Computed values

Crystal  Symmetry  Functional  Remark  Result
Sc3Sb2Te  Immm  r2SCAN+rVV10  -  elongation of the Wulff polyhedron 1.01; particle flatness (Wulff model) 1.001; Wulff-averaged surface energy 0.69 J/m²; energy of formation for a particle 5 nanometres in size -1.066 eV atom⁻¹; sphericity (Wulff construction) 0.82
ZrHf2C2  R-3m  DFT (r2SCAN)  -  elongation of the Wulff polyhedron 1; particle flatness (Wulff model) 1.27; Wulff area fraction of the main facet family 44 %; Wulff-averaged surface energy 1.97 J/m²; energy of formation for a particle 5 nanometres in size -0.614 eV atom⁻¹; sphericity (Wulff construction) 0.87
Al5CuW2  P4/mmm  r2SCAN+rVV10  -  elongation of the Wulff polyhedron 1.04; particle flatness (Wulff model) 1; Wulff-averaged surface energy 2.31 J/m²; energy of formation for a particle 5 nanometres in size 0.109 eV atom⁻¹; sphericity (Wulff construction) 0.94
ZrSc5N4  C2/m  DFT (r2SCAN)  -  elongation of the Wulff polyhedron 1.01; particle flatness (Wulff model) 1.094; Wulff area fraction of the main facet family 62 %; Wulff-averaged surface energy 1.32 J/m²; energy of formation for a particle 5 nanometres in size -1.534 eV atom⁻¹; sphericity (Wulff construction) 0.82
Sn2Ni2TiSc  R3m  DFT (r2SCAN)  -  elongation of the Wulff polyhedron 1; particle flatness (Wulff model) 1.07; Wulff area fraction of the main facet family 23 %; Wulff-averaged surface energy 1.63 J/m²; energy of formation for a particle 5 nanometres in size -0.377 eV atom⁻¹; sphericity (Wulff construction) 0.96
ScMoO4  Pbcn  DFT (r2SCAN)  -  elongation of the Wulff polyhedron 1.19; particle flatness (Wulff model) 1.09; Wulff area fraction of the main facet family 49 %; Wulff-averaged surface energy 1.019 J/m²; energy of formation for a particle 5 nanometres in size -2.713 eV atom⁻¹; sphericity (Wulff construction) 0.93
ordered Mg0.5Zn0.5Se  P-4m2  r2SCAN+rVV10  -  elongation of the Wulff polyhedron 1; particle flatness (Wulff model) 1.03; Wulff area fraction of the main facet family 63 %; Wulff-averaged surface energy 0.59 J/m²; energy of formation for a particle 5 nanometres in size -1.004 eV atom⁻¹; sphericity (Wulff construction) 0.91
Nb2CS MAX phase  -  DFT (r2SCAN)  -  elongation of the Wulff polyhedron 1; particle flatness (Wulff model) 1.4; Wulff area fraction of the main facet family 38 %; Wulff-averaged surface energy 1.38 J/m²; energy of formation for a particle 5 nanometres in size -0.783 eV atom⁻¹; sphericity (Wulff construction) 0.90
Ca2Bi  I4/mmm  r2SCAN+rVV10  -  elongation of the Wulff polyhedron 1; particle flatness (Wulff model) 1.1; Wulff area fraction of the main facet family 30 %; Wulff-averaged surface energy 0.688 J/m²; energy of formation for a particle 5 nanometres in size -0.757 eV atom⁻¹; sphericity (Wulff construction) 0.93
In4SbTe3  I4/mmm  r2SCAN+rVV10  -  elongation of the Wulff polyhedron 1.02; particle flatness (Wulff model) 1; Wulff-averaged surface energy 0.421 J/m²; energy of formation for a particle 5 nanometres in size -0.229 eV atom⁻¹
Hf2ScN3  P-3m1  DFT (r2SCAN)  -  elongation of the Wulff polyhedron 1; particle flatness (Wulff model) 1.01; Wulff area fraction of the main facet family 98 %; Wulff-averaged surface energy 1.651 J/m²; energy of formation for a particle 5 nanometres in size -1.859 eV atom⁻¹; sphericity (Wulff construction) 0.81
Zn2Mg6Sr  P4/mmm  r2SCAN+rVV10  -  elongation of the Wulff polyhedron 1.01; particle flatness (Wulff model) 1; Wulff-averaged surface energy 0.824 J/m²; energy of formation for a particle 5 nanometres in size 0.052 eV atom⁻¹; sphericity (Wulff construction) 0.93
In2Er5Sb2  Cmce  r2SCAN+rVV10  -  elongation of the Wulff polyhedron 1.02; particle flatness (Wulff model) 1.232; Wulff area fraction of the main facet family 26 %; Wulff-averaged surface energy 1.19 J/m²; energy of formation for a particle 5 nanometres in size -0.668 eV atom⁻¹; sphericity (Wulff construction) 0.94
Sc3S4  I4/mmm  DFT (r2SCAN)  -  elongation of the Wulff polyhedron 1.36; particle flatness (Wulff model) 1; Wulff area fraction of the main facet family 73 %; Wulff-averaged surface energy 0.575 J/m²; energy of formation for a particle 5 nanometres in size -2.062 eV atom⁻¹; sphericity (Wulff construction) 0.80
TaZr3C4  Pm-3m  DFT (r2SCAN)  -  elongation of the Wulff polyhedron 1; particle flatness (Wulff model) 1; Wulff area fraction of the main facet family 100 %; Wulff-averaged surface energy 1.636 J/m²; energy of formation for a particle 5 nanometres in size -0.744 eV atom⁻¹; sphericity (Wulff construction) 0.81
Ta2HfC2  Immm  DFT (r2SCAN)  -  elongation of the Wulff polyhedron 1.01; particle flatness (Wulff model) 1.04; Wulff area fraction of the main facet family 60 %; Wulff-averaged surface energy 2.33 J/m²; energy of formation for a particle 5 nanometres in size -0.483 eV atom⁻¹; sphericity (Wulff construction) 0.84
Ir3Zn5  Cmmm  DFT (r2SCAN)  -  elongation of the Wulff polyhedron 1.01; particle flatness (Wulff model) 1.11; Wulff area fraction of the main facet family 64 %; Wulff-averaged surface energy 1.59 J/m²; energy of formation for a particle 5 nanometres in size -0.057 eV atom⁻¹; sphericity (Wulff construction) 0.93
c-BAs  -  r2SCAN+rVV10  -  elongation of the Wulff polyhedron 1; particle flatness (Wulff model) 1; Wulff-averaged surface energy 1.82 J/m²; energy of formation for a particle 5 nanometres in size 0.078 eV atom⁻¹; sphericity (Wulff construction) 0.954
Ni2ZrY  P21/m  DFT (r2SCAN)  -  elongation of the Wulff polyhedron 1.17; particle flatness (Wulff model) 1.03; Wulff area fraction of the main facet family 21 %; Wulff-averaged surface energy 1.48 J/m²; energy of formation for a particle 5 nanometres in size -0.190 eV atom⁻¹; sphericity (Wulff construction) 0.93
Pr6P5  C2/m  r2SCAN+rVV10  -  elongation of the Wulff polyhedron 1.01; particle flatness (Wulff model) 1.011; Wulff area fraction of the main facet family 60 %; Wulff-averaged surface energy 0.90 J/m²; energy of formation for a particle 5 nanometres in size -1.389 eV atom⁻¹; sphericity (Wulff construction) 0.83
B2 RhMg  -  DFT (r2SCAN)  -  elongation of the Wulff polyhedron 1; particle flatness (Wulff model) 1; Wulff-averaged surface energy 1.77 J/m²; energy of formation for a particle 5 nanometres in size -0.263 eV atom⁻¹; sphericity (Wulff construction) 0.96
AlZr3C2 MAX phase  P63/mmc  DFT (r2SCAN)  -  elongation of the Wulff polyhedron 1.07; particle flatness (Wulff model) 1; Wulff area fraction of the main facet family 49 %; Wulff-averaged surface energy 2.02 J/m²; energy of formation for a particle 5 nanometres in size -0.593 eV atom⁻¹; sphericity (Wulff construction) 0.93
Y5Ge2Sb2  Cmce  DFT (r2SCAN)  -  elongation of the Wulff polyhedron 1.02; particle flatness (Wulff model) 1.322; Wulff area fraction of the main facet family 31 %; Wulff-averaged surface energy 0.99 J/m²; energy of formation for a particle 5 nanometres in size -0.937 eV atom⁻¹; sphericity (Wulff construction) 0.93
In3Au3Sr  Pmmn  r2SCAN+rVV10  -  elongation of the Wulff polyhedron 1; particle flatness (Wulff model) 1.03; Wulff area fraction of the main facet family 39 %; Wulff-averaged surface energy 0.936 J/m²; energy of formation for a particle 5 nanometres in size -0.380 eV atom⁻¹; sphericity (Wulff construction) 0.95
LaPd2GeSb  P4/nmm  r2SCAN+rVV10  -  elongation of the Wulff polyhedron 1.01; particle flatness (Wulff model) 1; Wulff area fraction of the main facet family 31 %; Wulff-averaged surface energy 1.26 J/m²; energy of formation for a particle 5 nanometres in size -0.761 eV atom⁻¹; sphericity (Wulff construction) 0.96
Nb5Ge3  I4/mcm  DFT (r2SCAN)  -  elongation of the Wulff polyhedron 1; particle flatness (Wulff model) 1.17; Wulff area fraction of the main facet family 31.7 %; Wulff-averaged surface energy 2.09 J/m²; energy of formation for a particle 5 nanometres in size -0.273 eV atom⁻¹; sphericity (Wulff construction) 0.97
Sc9Te2  Cmc21  r2SCAN+rVV10  -  elongation of the Wulff polyhedron 1.03; particle flatness (Wulff model) 1.159; Wulff area fraction of the main facet family 23 %; Wulff-averaged surface energy 1.27 J/m²; energy of formation for a particle 5 nanometres in size -0.283 eV atom⁻¹; sphericity (Wulff construction) 0.95
Ga3RuY  Pm-3m  r2SCAN+rVV10  -  elongation of the Wulff polyhedron 1; particle flatness (Wulff model) 1; Wulff-averaged surface energy 1.734 J/m²; energy of formation for a particle 5 nanometres in size -0.414 eV atom⁻¹; sphericity (Wulff construction) 0.98
ordered ScSe0.5S0.5  R3m  DFT (r2SCAN)  -  elongation of the Wulff polyhedron 1; particle flatness (Wulff model) 1.03; Wulff-averaged surface energy 0.866 J/m²; energy of formation for a particle 5 nanometres in size -1.838 eV atom⁻¹; sphericity (Wulff construction) 0.88
NbZr2Si2  P4/mbm  DFT (r2SCAN)  -  elongation of the Wulff polyhedron 1; particle flatness (Wulff model) 1.02; Wulff area fraction of the main facet family 40 %; Wulff-averaged surface energy 2.247 J/m²; energy of formation for a particle 5 nanometres in size -0.599 eV atom⁻¹; sphericity (Wulff construction) 0.96
HgTl6  R-3  r2SCAN+rVV10  -  elongation of the Wulff polyhedron 1.04; particle flatness (Wulff model) 1; Wulff area fraction of the main facet family 29 %; Wulff-averaged surface energy 0.48 J/m²; energy of formation for a particle 5 nanometres in size 0.112 eV atom⁻¹; sphericity (Wulff construction) 0.96
SnInO2  R-3m  r2SCAN+rVV10  with most of the surface rearranged  elongation of the Wulff polyhedron 1.03; particle flatness (Wulff model) 1; Wulff area fraction of the main facet family 66 %; Wulff-averaged surface energy 0.758 J/m²; energy of formation for a particle 5 nanometres in size -1.364 eV atom⁻¹; sphericity (Wulff construction) 0.90